Computed values

Sr₂NbSnO₆ (I4/m, tetragonal)
functional: SOGGA
formation energy: -2.55 eV per atom

IrPdNi2Ge2 (P4mm)
functional: r2SCAN+rVV10
density of states within about 0.2 eV of the Fermi level: 0.398 states/eV per atom

MgAgCu (P4/nmm)
functional: r2SCAN
volume: 15.8 Å³ per atom

ordered Sn₀.₂₅Si₀.₇₅ (Imm2, orthorhombic)
functional: PBEsol
formation energy: 0.13 eV per atom

Hf₄S₂Se₅Te (P3m1, trigonal)
functional: BEEF-vdW
formation energy: -1.33 eV per atom

SnSi₂CGe₂ (P3m1, trigonal)
functional: r2SCAN
volume: 19.5 Å³ per atom

Mg₂WO₅ (Cmcm, orthorhombic)
functional: r2SCAN+D3(BJ)-ATM
mean electron effective mass: 1.33 electron masses

ZrTa₂W (P4/mmm, tetragonal)
functional: PBEsol
resistivity at 300 K: 28.5 μΩ cm